NaTb<sub>2</sub>Mg<sub>2</sub>Zr<sub>4</sub>B<sub>10</sub> (P-3m1, No. 164) was studied in r²SCAN+rVV10, where its shear modulus equals 59 GPa and its Young's modulus equals 149 GPa.